Computed values

* α-In$_{2}$Se$_{3}$-structured Ga$_{2}$S$_{3}$ single layer, at +2% biaxial strain, in a form with sixfold metals and the middle anion moved along a lattice vector, on the polar form's lattice: DFT-PBEsol (remark: not checked against measurements) E − E$_{polar}$ 94.22 meV per 5-atom cell
* α-In$_{2}$Se$_{3}$-structured In$_{2}$S$_{3}$ single layer, in a form with sixfold metals and the middle anion centred (AbCaB), on its own relaxed lattice: DFT (LDA) (remark: not checked against measurements) E − E$_{polar}$ -46.54 meV per 5-atom cell
* an α-In2Se3-type monolayer of In2Se3, in a form that is polar, but stacked as AbBaC, on the polar form's lattice: r2SCAN+rVV10 (remark: not checked against measurements) E − E$_{polar}$ 7.12 meV per 5-atom cell